Simulation summary

α-cristobalite SiO2(101) with 4.9 single silanols per nm², etch step (*O)3SiF + H2(g) → (*O)2SiHF + *OH (H2 breaking the Si-O back bond), 1.63 nm² cell
functional: transition-state theory on r²SCAN+rVV10
remark: this method missed its lab check on barriers
log10 of the rate of crossing the barrier in s⁻¹ (from the gas at 1 Torr, per free site, 25 °C): -38.5
log10 of the rate of crossing the barrier in s⁻¹ (from the gas at 1 Torr, per free site, 250 °C): -20.3
log10 of the rate of crossing the barrier in s⁻¹ (from the gas at 1 Torr, per free site, 600 °C): -10.7

(111)-oriented Si surface capped with H atoms, reaction SiHCl(g) + H* → SiH2Cl* (insertion in a surface bond) at a surface Si atom, in-plane supercell area of 1.15 nm²
functional: transition-state theory on rev-vdW-DF2//r²SCAN+rVV10
remark: not checked against measurements
log10 of the rate of crossing the barrier in s⁻¹ (from the gas at 1 Torr, per free site, 800 °C): 4.4
log10 of the rate of crossing the barrier in s⁻¹ (from the gas at 1 Torr, per free site, 1000 °C): 4.0

clean Si(001)-2×1, reaction Si3H8(g) → SiH(SiH3)2* + H* (dissociative adsorption) at the two atoms of one dimer (bare Ge and bare Ge), 2.36 nm² cell
functional: transition-state theory on r²SCAN+rVV10
remark: this method missed its lab check on barriers
log10 of the rate of crossing the barrier in s⁻¹ (from the gas at 1 Torr, per free site, 400 °C): 2.4
log10 of the rate of crossing the barrier in s⁻¹ (from the gas at 1 Torr, per free site, 600 °C): 1.9
log10 of the rate of crossing the barrier in s⁻¹ (from the gas at 1 Torr, per free site, 800 °C): 1.6
log10 of the rate of crossing the barrier in s⁻¹ (from the gas at 1 Torr, per free site, 1000 °C): 1.4
log10 of the rate constant of crossing the barrier in s⁻¹ (from the adsorbed state, 400 °C): 8.9
log10 of the rate constant of crossing the barrier in s⁻¹ (from the adsorbed state, 600 °C): 9.5

H-covered Ge(111), reaction Si2H6(g) + H* → Si2H5* + H2(g) (exchange with a surface group; the molecule's Si atom gives one of its own H atoms to the leaving group, and takes the surface's) at a surface Ge atom, 1.25 nm² cell
functional: transition-state theory on ωB97M-V//r²SCAN+rVV10
remark: not checked against measurements
log10 of the rate of crossing the barrier in s⁻¹ (from the gas at 1 Torr, per free site, 300 °C): -13.0
log10 of the rate of crossing the barrier in s⁻¹ (from the gas at 1 Torr, per free site, 400 °C): -10.4
log10 of the rate of crossing the barrier in s⁻¹ (from the gas at 1 Torr, per free site, 500 °C): -8.4
log10 of the rate constant of crossing the barrier in s⁻¹ (from the adsorbed state, 300 °C): -5.3
log10 of the rate constant of crossing the barrier in s⁻¹ (from the adsorbed state, 400 °C): -2.5
log10 of the rate constant of crossing the barrier in s⁻¹ (from the adsorbed state, 500 °C): -0.4

β-Si<sub>3</sub>N<sub>4</sub>(0001) with 6.0 surface NH<sub>2</sub> and 6.0 surface NH species per square nanometre, reaction N-SiH2Cl* + NH3 → N-SiH2(NH2)* + HCl (co-reactant's ligand exchange; following N-H* + SiH2Cl2 → N-SiH2Cl* + HCl; the grafted Si is bonded to one NH of the surface), A = 1.50 nm² per surface cell
functional: transition-state theory on HSE06-D3(BJ)//r²SCAN+rVV10
remark: r2SCAN+rVV10 missed its lab check on barriers; the products lie above the transition state
log10 of the rate of crossing the barrier in s⁻¹ (from the gas at 1 Torr, per free site, 100 °C): -1.7
log10 of the rate of crossing the barrier in s⁻¹ (from the gas at 1 Torr, per free site, 200 °C): -0.9
log10 of the rate of crossing the barrier in s⁻¹ (from the gas at 1 Torr, per free site, 300 °C): -0.3
log10 of the rate of crossing the barrier in s⁻¹ (from the gas at 1 Torr, per free site, 400 °C): 0.1
log10 of the rate constant of crossing the barrier in s⁻¹ (from the adsorbed state, 100 °C): 4.6
log10 of the rate constant of crossing the barrier in s⁻¹ (from the adsorbed state, 200 °C): 6.1